Task: estimate the DFT-r2SCAN result for calcium magnesium tantalum oxide (CaMgTa2O6) (space group R3, #146).
Answer: magnetization M 0.20 μB/atom

Task: estimate the DFT-r2SCAN result for lithium rhodium silicide (LiRh2Si2) (space group I4/mmm, #139).
Answer: magnetization M 0.00 μB/atom

Q: What does DFT-r2SCAN give for FeOCl-type titanium nitride bromide?
A: The high-frequency dielectric constant ε∞ is 7.79.

Task: estimate the DFT-r2SCAN result for the Mg-Pd-Sn compound MgPdSn (space group P6_3mc, #186).
Answer: solar absorptance of a flat surface 32 %, Q_LSP (−ε′/ε″) at 633 nm 0.51, R(633 nm) 58 %, light transmittance τv of a layer of thickness 10 nm under daylight illumination 32 %, polarised reflectance contrast ΔR at 633 nm 11 points and second-highest principal plasma energy divided by the highest 0.88